Simulation summary

DFT (r2SCAN) gives V_O+H near the interface of the HfO₂/SiO₂/Si(001) stack (model 2) (1.0 Å into amorphous SiO₂ from interface 1, the upper Si(001) face against SiO₂) (remark: one site in one model; shallow levels aren't counted) a stable charge with the Fermi level at the VBM of Si of 1 e and a stable charge with the Fermi level at the CBM of Si of 0.00 e.